DFT results

compound, symmetry, system, theory, remark, result, experiment
orthorhombic Sb2Te3, Pnma, "2D sheet, 2-layer slab", PBE+D3(BJ), -, cleaving energy 0.54 J/m^2, -
rhombohedral BiSbSe3, R3m, "2D sheet, layer number N = 1", r2SCAN+D3(BJ), doubtful, electron affinity (EA) 4.83 eV, -
orthorhombic Al3AsSb2, Imm2, "(010) surface plane, 19.0 Å slab", DFT-LDA, -, VBM depth below vacuum 5.09 eV, -
Y3Lu2AlO9, P31m, -, DFT (r2SCAN), -, ρ 6.725 g/cc; ⟨dNN⟩ 2.059 Å; cell parameter a 6.123 Å; lattice parameter c 5.989 Å; mean Lu–neighbor distance (4 nearest neighbors) 2.248 Å; mean Al–neighbor distance (4 nearest neighbors) 1.780 Å, -
trigonal W4Se7Te, P3m1, "neutral antisite Te on the W sublattice (Te_W) (site 3 of 4), 36 atoms per supercell, pure elements as reference", PBE+D3(BJ), -, formation enthalpy 4.18 eV, -
rhombohedral InGaS2, R3m, -, r2SCAN+D3(BJ), -, calculated smallest valence-to-conduction band gap at the same k-point 1.350 eV, -
Rh2Al9, -, "(001)-oriented film, thickness ≈ 9 Å, Pt substituted for the outermost Al", revPBE, -, work function 4.48 eV, -
Na2PS3, C2/m, "(110) surface, 11.1 Å film", DFT (PBE), doubtful: it includes the strain energy of another functional's geometry, specific surface energy 0.15 J/m^2, -
YScIn2N4, C2/m, -, DFT (PBEsol), -, θD from the mean sound velocity 531.3 K, -
trigonal Al2PAs, P3m1, -, PET-MAD-S 1.6 (machine-learned potential), -, volume 21.7 A^3/atom, -
W2MoS5Se, Cm, -, PET-OMat-S+D3(BJ) (machine-learned potential), -, frequency of the lowest Γ-point optical mode (negative values denote imaginary frequencies) 104.5 1/cm, -
cubic SrTiO3, -, "neutral Ti vacancy defect (Vac_Ti), 40 atoms per supercell, pure elements as reference", DFT-LDA, -, formation enthalpy 15.79 eV, -
rhombohedral NaLiTaNbO6, R3, -, SevenNet-0 (machine-learned potential), -, arithmetic mean of the Voigt and Reuss shear moduli 49.99 GPa; isotropic Young's modulus in the Voigt–Reuss–Hill (VRH) scheme 128.0 GPa; elastic tensor component C11 167.9 GPa; elastic tensor component C12 50.65 GPa; elastic tensor component C13 62.43 GPa; elastic tensor component C33 191.8 GPa, -
beta-Si3N4, P6_3/m, "Se replacing N (Se_N) (site 1 of 2), 1 out of 16", revPBE, -, calculated largest energy gap near the Fermi level 1.824 eV; calculated electronic gap between occupied and empty levels 0.000 eV, undoped Si3N4 (amorphous): band gap = 5.0 eV (approximate value)
monoclinic SnC2Si9, Cm, -, DFT (r2SCAN), -, DOS near EF (about ±0.4 eV) 0.235 states/eV per atom, -
trigonal MnSe, P-3m1, "neutral O interstitial defect (O_i), 36 atoms per supercell", PBE0, -, calculated largest energy gap near the Fermi level 1.689 eV; calculated electronic gap between occupied and empty levels 1.689 eV; total spin moment per cell 0.000 μB; largest atomic spin magnetic moment 4.379 μB, "undoped MnSe (NaCl type, Fm-3m): band gap = 2.5 eV"
monoclinic SnGeBr2I2, P2/m, "2D sheet, layer number N = 1", r2SCAN+rVV10, -, calculated band gap Eg 1.88 eV, -
rhombohedral Li3Ga2, R-3m, "(0001) surface plane, 4.6 Å slab", DFT (PBEsol), -, specific surface energy 0.75 J/m^2, -
ThRh3, Pm-3m, "neutral Th interstitial, 32-atom cell", r2SCAN+D3(BJ), -, DOS near EF (about ±0.4 eV) 0.894 states/eV per atom, -
tetragonal Fe2CoPd, P4/mmm, -, AM05, -, magnetization M 1.93 Bohr magnetons per atom, -
CaIrO3, Cmcm, -, DFT (PBEsol), doubtful, largest atomic spin magnetic moment 0.172 μB, -
Y2AlSi2, Immm, -, DFT (PBE), -, heat of formation -0.74 eV atom⁻¹, -
rhombohedral CoNiSi4, R-3m, "neutral antisite Co on the Ni sublattice (Co_Ni), 24 atoms per supercell", DFT (PBEsol), -, DOS near EF (about ±0.4 eV) 0.222 states/eV per atom, -
GaAlB2N4, Cm, "(010) surface, 7.1 Å film", DFT (PBE), -, VBM depth below vacuum 5.30 eV, -